Computed values

Calculations on the (100) surface plane of alpha-Ti₂Se (outermost layer Se, subsurface TiSe) with DFT-r2SCAN yield a work function of 3.9 eV. With DFT-HSE06, we obtain for the (100) surface plane of NdTlP₂S₇ in P2₁/c (outermost layer Tl, subsurface 2 S, from the bulk band edges) (remark: 4f levels left out) an IP of 6.4 eV. With DFT-HSE06, we obtain for N_Se in HgMgSe₂ in P3m1 (Wyckoff site 1b, x = 1/3, y = 2/3, z = 0.11) a trap level Et − Ev (3+/−) of 0.34 eV and a trap depth Ec − Et (3+/−) of 0.81 eV. With r2SCAN+rVV10 with HSE06 band edges, we obtain for Hg_Se in Hg₃MgSe₄ in P4̄3m (under the most favorable growth conditions for the defect) a formation energy in the +2 charge state with the Fermi level at the valence band maximum of -0.31 eV, a formation energy in the +1 charge state with the Fermi level at the valence band maximum of 0.44 eV and a formation energy in the 0 charge state with the Fermi level at the valence band maximum of 1.21 eV. Calculations on the (10-11) surface of NiCu3 in R-3m (ending in half a plane of Cu over Cu and Ni) with DFT-r2SCAN yield a shift of the outer Cu atoms toward the vacuum, relative to the slab midplane of -0.10 Å. With DFT-r2SCAN, we obtain for the (001) surface of Ni4Ge3Si in P21/m (ending in Ge over Ni and Ni) a tensile surface stress τ averaged over in-plane directions of 0.5 N/m. Calculations on the (011̄2) surface plane of MnGeB₂O₆ in R3̄ (outermost layer B, subsurface O, from the bulk band edges) with DFT-HSE06 yield an IP of 7.8 eV. With r2SCAN+rVV10, we obtain for the (101) surface plane of PbAsF₇ in P1̄ (outermost layer F, subsurface a half layer of F, a half layer of F, AsF, F and F, from the bulk band edges) an IP of 9.7 eV. Calculations on As_Al in wurtzite AlAs with r2SCAN with HSE06 band edges (remark: further charges may be stable) yield a PL FWHM (300 K, electron capture, initial charge +1) of 0.24 eV. Calculations on Al_W in tungstenite (WS₂) in P6₃/mmc with r2SCAN+rVV10 with HSE06 band edges (remark: further charges may be stable) yield a trap level Et − Ev (0/−) of 0.38 eV and a trap depth Ec − Et (0/−) of 1.20 eV. Calculations on AuRhBa₆ in C2/m with r2SCAN+rVV10 yield a formation energy of -0.3 eV per atom. Calculations on the (111) surface of La2Rh5B4 in Fmmm (ending in half a plane of Rh over La) with DFT-r2SCAN yield a γ_surf of 1.8 J/m². With DFT-r2SCAN, we obtain for the (112̄4) surface plane of MoScBiO₆ in P3̄1c (outermost layer O, subsurface O and BiScMoO₂) a shift of the outer O atoms toward the vacuum, relative to the slab midplane of 0.63 Å. Calculations on the (101̄0) surface plane of UNd₃O₆Cl₃ in P6₃/m (outermost layer Cl, subsurface Nd) with DFT-r2SCAN yield a γ_surf of 0.5 J/m². Calculations on the (312̄) surface plane of Ga₂Zn₂Cu₅ in C2/m (outermost layer Ga2Zn2Cu5, subsurface Ga2Zn2Cu5) with DFT-r2SCAN yield a tensile surface stress τ averaged over in-plane directions of 2.2 N/m. Calculations on AuSr₃ in Cmcm with r2SCAN+rVV10 yield an energy of exfoliation of 49.4 meV/Å², a per-atom exfoliation energy of 280 meV per atom, a monolayer DOS at EF of 0.96 per eV per atom, a work function W of the 2D sheet of 2.78 eV and a layer height h from lowest to highest nucleus of 4.59 Å. With DFT-r2SCAN, we obtain for the (010) surface plane of CuHf₄Si₄ in C2/m (outermost layer CuHf4Si4, subsurface CuHf4Si4) a shift of the outer Hf atoms toward the vacuum, relative to the slab midplane of -0.12 Å, a shift of the outer Si atoms toward the vacuum, relative to the slab midplane of 0.08 Å and a shift of the outer Cu atoms toward the vacuum, relative to the slab midplane of -0.02 Å. With r2SCAN+U, we obtain for a random alloy of SrMo0.25Fe0.75O3 in P4/mmm an average molybdenum–oxygen nearest-neighbour (NN) separation of 1.92 Å and an average iron–oxygen nearest-neighbour (NN) separation of 1.99 Å. Calculations on Te on Sb's site in chalcostibite CuSbS2 in Pnma with r2SCAN+rVV10 with HSE06 band edges (remark: further charges may be stable) yield an emission FWHM at 300 K for hole capture in charge state -1 of 0.27 eV. Calculations on VFe₂Se₃ in P2₁/m with r2SCAN+rVV10 yield a layer height h from lowest to highest nucleus of 3.34 Å, a relaxation strain of the exfoliated layer of 0.0 %, a basal spacing of the crystal of 6.20 Å and a shortest distance between atoms in adjacent layers of 3.63 Å. Calculations on the (C_O + W_Hf) complex in m-HfO₂ with DFT-r2SCAN (remark: C_O–W_Hf can rearrange into a lower defect) yield a metastable trap level Et − Ev (3+/2+) of 1.49 eV, a metastable trap level Et − Ev (2+/+) of 1.55 eV and a metastable trap level Et − Ev (+/0) of 1.30 eV. Calculations on In vacancy (V_In) diffusion in bixbyite In₂O₃ (-3 charge state) with DFT-r2SCAN (remark: not checked against measurements) yield a hopping barrier ΔEm for the shortest site-to-site jump (3.36 Å) of 2.26 eV. With DFT-r2SCAN, we obtain for the (100) surface of CoGeS in P21/c (ending in S over Co) a computed band gap at the surface of 0.00 eV. With DFT-HSE06, we obtain for the (111) surface plane of CoCuF₄ in Cmmm (outermost layer 2 F, subsurface CuCo, from the bulk band edges) an IP of 7.9 eV.